DFT results

Crystal; Case; Theory; Remark; ⁶⁷Zn NQCC (C_Q) [MHz]
InGaZnO4 (amorphous, low density, 5.53 g/cm³); "Zn atom (bonded to 4 O; to 5 O without the defect; 2.41 Å from the defect) at an O vacancy (charge 0; the missing O was bonded to 2 In and 2 Zn; nearest metals In at 1.6 Å, In at 1.9 Å, Zn at 2.4 Å, Zn at 3.1 Å and Ga at 3.6 Å)"; HSE06 on r2SCAN geometries; "such values missed their lab check; a learned potential made the glass"; -17.1